Simulation summary

At the r2SCAN level, a Ga atom (bonded to 4 O; 3.62 Å from the defect) at interstitial H (charge +1; as a hydroxyl; nearest metals Ga at 2.4 Å, Zn at 2.6 Å, Ga at 2.6 Å, In at 2.7 Å and In at 2.7 Å) in amorphous InGaZnO4 generated with a cooling rate of 270 K/ps (remark: not checked against measurements; a learned potential made the glass; without the cell's charged background, about 0.2 eV higher per unit of positive charge; with the core hole its sign may differ) shows a Ga 1s BE shift (initial state only) vs. mean Ga BE of the defect-free film of 0.01 eV and a Ga 1s binding energy shift in the initial-state approximation, relative to the same atom without the defect of 0.01 eV.